- ZB InP, (110) slab, 14.5 Å film: WC calculated direct gap Eg,dir 0.988 eV; vs experimental value: bulk InP (zincblende, F-43m): band gap = 1.42 eV (0 K)
- MgZnI4 [P2/m]: HSE06@PBE calculated direct gap Eg,dir 3.283 eV